At the r²SCAN level, Sr4Ta2O9 (No. 165) shows a formation energy per atom of -3.23 eV per atom. According to r²SCAN, Ce2HfNbN5 (No. 36) has a formation energy per atom of -1.64 eV per atom. According to r²SCAN, Mg4Ga (No. 74) has a formation energy per atom of 0.01 eV per atom. At the r2SCAN+U level, PtCrTaO6 (No. 102) shows a formation energy per atom of -2.14 eV per atom. According to r2SCAN+U, LiCuNiF6 (No. 102) has a formation energy per atom of -2.22 eV per atom. At the r²SCAN level, Ti2NbIr (No. 225) shows a formation energy per atom of -0.55 eV per atom. At the r2SCAN+rVV10 level, In2SnTe2 (C2/m) shows a formation energy per atom of -0.18 eV per atom. According to r2SCAN+U, Cu5Mn2(PO4)4(OH)2 (No. 2) has a formation energy per atom of -1.84 eV per atom. At the r²SCAN level, SrAlOsO6 (P312) shows a formation energy per atom of -2.20 eV per atom. At the r2SCAN+rVV10 level, C3H10CdCl2O2S (No. 33) shows a formation energy per atom of -0.55 eV per atom. At the r2SCAN+rVV10 level, Tl2PbSn (P4mm) shows a formation energy per atom of 0.03 eV per atom. According to r2SCAN+U+rVV10, Cs4Mn3Cl10 (No. 139) has a formation energy per atom of -2.02 eV per atom. At the r²SCAN level, Cu4AuGa (No. 59) shows a formation energy per atom of -0.07 eV per atom. According to r2SCAN+rVV10, C18H26Mo4N6O14 (P-1) has a formation energy per atom of -0.62 eV per atom. According to r²SCAN, Ca2ScRh7P3 (No. 119) has a formation energy per atom of -0.97 eV per atom. At the r2SCAN+rVV10 level, SbP (C2/m) shows a formation energy per atom of 0.08 eV per atom. At the r²SCAN level, HfTi3C2 (No. 164) shows a formation energy per atom of -0.69 eV per atom. According to r²SCAN, La5Cu4GaAl15 (No. 107) has a formation energy per atom of -0.51 eV per atom. According to r²SCAN, Sc2Hf3Zr2 (C2/m) has a formation energy per atom of 0.06 eV per atom. At the r²SCAN level, CuCdPdO4 (No. 74) shows a formation energy per atom of -0.81 eV per atom. At the r²SCAN level, Li2Cu2NpS4 (C2/m) shows a formation energy per atom of -1.22 eV per atom. According to r²SCAN, NbNi4Zn5 (No. 123) has a formation energy per atom of -0.21 eV per atom. According to r²SCAN, Cu2Si (No. 189) has a formation energy per atom of 0.03 eV per atom. According to r²SCAN, Ni5GeSi (P4/mmm) has a formation energy per atom of -0.32 eV per atom. According to r²SCAN, BaCaAu2As2 (No. 164) has a formation energy per atom of -1.04 eV per atom. According to r2SCAN+rVV10, RbCrP2Se4S3 (No. 5) has a formation energy per atom of -0.61 eV per atom. At the r²SCAN level, HfFeIn5 (No. 123) shows a formation energy per atom of -0.03 eV per atom. At the r²SCAN level, Zr4IrGa (No. 124) shows a formation energy per atom of -0.61 eV per atom. According to r²SCAN, LaAu2Al (R-3m) has a formation energy per atom of -0.77 eV per atom. According to r2SCAN+U, YbCoGaO4 (No. 160) has a formation energy per atom of -2.41 eV per atom. At the r2SCAN+rVV10 level, Rb2CuICl3 (Aea2) shows a formation energy per atom of -1.52 eV per atom. At the r²SCAN level, Sr7Ca2 (No. 189) shows a formation energy per atom of 0.02 eV per atom.